DFT results

The etch step (*NH)(*O)2SiF + HF(g) + H2O(g) → (*O)2SiF2···*NH2 + H2O(g) (HF adding across the Si-N back bond, with H2O as the proton's relay; NH in place of one of the site's O neighbours) on α-cristobalite SiO2(101) with 4.9 single silanols per nm² (1.63 nm² cell) was studied in r2SCAN+rVV10, where its Si-F distance at the transition state (a bond that the reaction forms) equals 1.78 Å, its O-H distance at the transition state (a bond that the reaction forms) equals 1.02 Å, its N-H distance at the transition state (a bond that the reaction forms) equals 1.69 Å, its F-H distance at the transition state (a bond that the reaction breaks) equals 1.47 Å, its O-H distance at the transition state (a bond that the reaction breaks) equals 1.05 Å and its lower bound on the transition state's imaginary frequency equals 159 cm-1.
The etch step (*Si)SiF3 + HF(g) → *SiH + SiF4(g) (HF breaking the last Si-Si back bond; once the site has reacted with 2 F2; Ge in place of one of the site's Si neighbours) on Si(100)(2×1)-F, one F atop each dimer atom (lateral cell area of 1.18 nm²) was studied in r2SCAN+rVV10, where its Si-F distance at the transition state (a bond that the reaction forms) equals 2.09 Å, its Si-H distance at the transition state (a bond that the reaction forms) equals 1.95 Å, its F-H distance at the transition state (a bond that the reaction breaks) equals 1.07 Å, its Si-Si distance at the transition state (a bond that the reaction breaks) equals 2.68 Å and its lower bound on the transition state's imaginary frequency equals 397 cm-1.
Within r2SCAN+rVV10, the etch step (*N)2(*NH)Si(NH2) + SF4(g) → (*N)2(*NH)SiF + SF3(NH2)(g) (SF4 replacing NH2) on (0001) surface of β-Si₃N₄ with 6.0 NH₂ nm⁻² and 6.0 NH nm⁻² (lateral cell area of 1.50 nm²) is found to have a Si-F distance at the transition state (a bond that the reaction forms) of 2.00 Å, a N-S distance at the transition state (a bond that the reaction forms) of 1.78 Å, a F-S distance at the transition state (a bond that the reaction breaks) of 2.22 Å, a Si-N distance at the transition state (a bond that the reaction breaks) of 1.86 Å and a lower bound on the transition state's imaginary frequency of 185 cm-1.